DFT results

## Mn3HgTe4 (space group P1)
r2SCAN results
directionally averaged hole effective mass (harmonic mean): 0.561 mₑ
largest local magnetic moment (spin contribution): 4.502 μ_B

## MgCdS2 (space group R3m), +1.5% biaxial strain in the (0001) plane
LDA results
volume: 23.3 Å^3/atom

## BiLa3Sc4O12 (space group P1, #1)
PBEsol results
lowest optical phonon frequency at Γ (imaginary shown as negative): 31.23 1/cm
mean clamped-ion dielectric constant: 5.362
zero-frequency electronic refractive index (directional average): 2.316

## PtTl2Br5F (space group I4mm, #107)
PBEsol results
lowest optical phonon frequency at Γ (imaginary shown as negative): -32.20 1/cm

## TlK2RbBr4 (space group P2/m, #10), (001) biaxial strain, ε_∥ = +3.6%, ε_⊥ = 0
r2SCAN results
remark: without LO-TO splitting
highest optical phonon frequency at Γ: 115 1/cm

## MoS3 (molybdenum trisulphide) (space group Imma, #74)
PBEsol results
lowest optical phonon frequency at Γ (imaginary shown as negative): -137.2 1/cm

## Zn4MgSe2STe2 (space group Cm, #8)
vdW-DF-C09 results
volume: 24.6 Å^3/atom

## GeBiO2I (space group I4mm, #107)
PBEsol results
remark: without LO-TO splitting
highest optical phonon frequency at Γ: 404 1/cm